formula, case, theory, remark, result
(101) surface of α-cristobalite SiO₂ with 4.9 Q³ silanols/nm², "band of the Si-O stretch of O bonded to Hf and Si (mixed with the Hf-O stretch of O bonded to Hf and Si; one mode per cell) at the reacting site before the step O-HfCl3* + H2O2 → O-HfCl2(OOH)* + HCl (earlier: HfCl4 binds at O-H and loses Cl as HCl), lateral cell size 1.6 nm²", r2SCAN+rVV10, such values missed their lab check in r2SCAN+rVV10, harmonic frequency ω 1029 cm⁻¹; harmonic wavenumber ν̃ of the deuterated analogue (D instead of H) 1032 cm⁻¹
clean Si(001)-2×1, "band of the symmetric Ge-H stretch of GeH2 bonded to two Ge (one mode per cell) at the reacting site after the step Ge2H6(g) → Ge2H5* + H* (at neighbouring atoms of two dimers in one row (bare Si and bare Ge)), 2.4 nm² cell", r2SCAN+rVV10, the product may have lower forms, harmonic frequency ω 2120 cm⁻¹; anharmonic vibrational frequency in the Morse approximation 2042 cm⁻¹; harmonic wavenumber ν̃ of the deuterated analogue (D instead of H) 1506 cm⁻¹